Q: What does DFT (LDA) give for a nanosheet of Bi2SSb4Te8 [Cm] (1 layer)?
A: The electron affinity is 4.7 eV.

Task: estimate the DFT-HSE06 result for Al substituting for Ni (site 2 of 3) in Y2Ni4ZnGe3 [C222] (1 in 12).
Answer: density of states within about 0.4 eV of the Fermi level 0.384 states/eV per atom

Task: estimate the r²SCAN+SOC result for neutral antisite copper on the silicon sublattice (3-fold site) in Ca2Cu4LaSi4 [Immm] (33-atom cell).
Answer: density of states within about 0.4 eV of the Fermi level 0.412 states/eV per atom

Q: What does DFT-PBEsol give for the (101) surface of La2YSb2 [P4/mbm] (7.7 Å film)?
A: The mean distance to the nearest neighbour is 3.090 Å, the distance between the film's outermost nuclei is 6.834 Å and the shortest distance between two atoms is 2.994 Å.

Task: estimate the DD-RSH-CAM result for a neutral vanadium monovacancy in Ag2KO4V [I-42m] (32-atom cell).
Answer: computed gap between filled and empty levels 0.711 eV, net spin moment of the cell 5 μB and largest spin moment on one atom 0.992 μB

Task: estimate the DFT-PBEsol result for the (110) face of LiNi2Si [Fm-3m] (7.7 Å film).
Answer: surface energy 1.5 J/m²

Task: estimate the HSE12s result for the (11-20) surface of Mn4AuC2As [P-6m2] (4.4 Å film) (remark: doubtful: it includes the strain energy of another functional's geometry).
Answer: surface energy 0.9 J/m²

Task: estimate the WC result for Ge2InLa6 [P-62m] (remark: doubtful: it includes the strain energy of another functional's geometry).
Answer: formation energy -0.5 eV per atom

Task: estimate the vdW-DF-C09 result for a magnesium dopant on a calcium site (site 1 of 2) in AgBr6Ca2Na [R3] (1 in 6).
Answer: computed widest gap near the Fermi level 3.276 eV and computed gap between filled and empty levels 3.276 eV

Q: What does DFT-PBEsol give for the (110) surface of TiVCoAl [F-43m] (8.4 Å film)?
A: The largest spin moment on one atom is 2.089 μB.

Task: estimate the DFT-PBEsol result for Sr3AlGaAs4 [C2].
Answer: volume 26 Å³ per atom

Q: What does DFT (LDA) give for NiRuSi3W [R3m] (remark: doubtful: it includes the strain energy of another functional's geometry)?
A: The formation energy is -0.2 eV per atom.